Task: estimate the r²SCAN result for BaSrPd4In2 in P-6m2.
Answer: width of hyperbolic range 0.00 eV and mean interband ε2 from 800 to 2500 nm 13

Q: What does r²SCAN give for Ca6Ag5Al in Immm?
A: The width of hyperbolic range is 0.00 eV and the mean interband ε2 from 800 to 2500 nm is 23.

Q: What does r²SCAN give for La5In2Ge in Pbam?
A: The width of hyperbolic range is 0.00 eV and the mean interband ε2 from 800 to 2500 nm is 39.

Q: What does r²SCAN give for NbNi9Si2 in P4/mmm?
A: The width of hyperbolic range is 0.00 eV and the mean interband ε2 from 800 to 2500 nm is 52.

Task: estimate the r²SCAN result for CaAgZn2Ga2 in P-3m1.
Answer: width of hyperbolic range 0.00 eV and mean interband ε2 from 800 to 2500 nm 29

Task: estimate the r²SCAN+rVV10 result for Sb in I41/amd.
Answer: width of hyperbolic range 0.00 eV and mean interband ε2 from 800 to 2500 nm 35

Task: estimate the r²SCAN result for LaPtZn3 in Cmcm.
Answer: width of hyperbolic range 0.00 eV and mean interband ε2 from 800 to 2500 nm 54

Task: estimate the r²SCAN result for Y2ZrGa9 in P4/mmm.
Answer: width of hyperbolic range 0.00 eV and mean interband ε2 from 800 to 2500 nm 38

Task: estimate the r²SCAN result for MgNiPt2 in P4/mmm.
Answer: width of hyperbolic range 0.00 eV and mean interband ε2 from 800 to 2500 nm 63

Q: What does r²SCAN give for EuPd2Si2 in I4/mmm?
A: The width of hyperbolic range is 0.00 eV and the mean interband ε2 from 800 to 2500 nm is 37.

Q: What does r²SCAN give for Ca2Pd3Al in R-3m?
A: The width of hyperbolic range is 0.00 eV and the mean interband ε2 from 800 to 2500 nm is 37.

Q: What does r²SCAN give for Y3Ni6Zn5 in Immm?
A: The width of hyperbolic range is 0.00 eV and the mean interband ε2 from 800 to 2500 nm is 43.

Task: estimate the r²SCAN result for SrPd2Al in R-3m.
Answer: width of hyperbolic range 0.10 eV and mean interband ε2 from 800 to 2500 nm 16

Q: What does r²SCAN give for Y3Zn3Al in C2/m?
A: The width of hyperbolic range is 0.00 eV and the mean interband ε2 from 800 to 2500 nm is 42.

Q: What does r²SCAN give for La2Ni2Pd in P4/mbm?
A: The width of hyperbolic range is 0.00 eV and the mean interband ε2 from 800 to 2500 nm is 39.

Task: estimate the r²SCAN result for CaSn3 in P4mm.
Answer: width of hyperbolic range 0.00 eV and mean interband ε2 from 800 to 2500 nm 101

Q: What does r²SCAN give for LaPd5Au2 in I4/mmm?
A: The width of hyperbolic range is 0.00 eV and the mean interband ε2 from 800 to 2500 nm is 33.

Task: estimate the r²SCAN result for Mg2Ag3Zn in Cmmm.
Answer: width of hyperbolic range 0.00 eV and mean interband ε2 from 800 to 2500 nm 36

Task: estimate the r²SCAN result for In5Se in P4/mmm.
Answer: width of hyperbolic range 0.00 eV and mean interband ε2 from 800 to 2500 nm 76

Task: estimate the r²SCAN result for RhSn in P63/mmc.
Answer: width of hyperbolic range 0.00 eV and mean interband ε2 from 800 to 2500 nm 19

Task: estimate the r²SCAN result for Mg3Pd3Ga in R-3m.
Answer: width of hyperbolic range 0.00 eV and mean interband ε2 from 800 to 2500 nm 41

Q: What does r²SCAN give for TbGa3 in P63/mmc?
A: The width of hyperbolic range is 0.00 eV and the mean interband ε2 from 800 to 2500 nm is 38.

Task: estimate the r²SCAN result for SrZn3Sn3 in R-3m.
Answer: width of hyperbolic range 0.18 eV and mean interband ε2 from 800 to 2500 nm 41

Q: What does r²SCAN give for Ca3Ag2InAl6 in R-3m?
A: The width of hyperbolic range is 0.00 eV and the mean interband ε2 from 800 to 2500 nm is 41.

Q: What does r²SCAN give for TaNb6Pt in Amm2?
A: The width of hyperbolic range is 0.00 eV and the mean interband ε2 from 800 to 2500 nm is 81.

Q: What does r²SCAN give for Mg6Au5In in Immm?
A: The width of hyperbolic range is 0.00 eV and the mean interband ε2 from 800 to 2500 nm is 44.

Task: estimate the r²SCAN result for Mg6InGa5 in Immm.
Answer: width of hyperbolic range 0.05 eV and mean interband ε2 from 800 to 2500 nm 22

Q: What does r²SCAN give for Ca4Cu3Si in Pmm2?
A: The width of hyperbolic range is 0.00 eV and the mean interband ε2 from 800 to 2500 nm is 26.

Task: estimate the r²SCAN result for Sr2Cu3Ga5 in Ibam.
Answer: width of hyperbolic range 0.00 eV and mean interband ε2 from 800 to 2500 nm 34

Q: What does r²SCAN give for Ru3Rh in Pmm2?
A: The width of hyperbolic range is 0.00 eV and the mean interband ε2 from 800 to 2500 nm is 61.

Q: What does r²SCAN give for KYCu2P2 in P-3m1?
A: The width of hyperbolic range is 0.33 eV and the mean interband ε2 from 800 to 2500 nm is 0.38.

Q: What does r²SCAN give for Y2Ag in Pnma?
A: The width of hyperbolic range is 0.00 eV and the mean interband ε2 from 800 to 2500 nm is 31.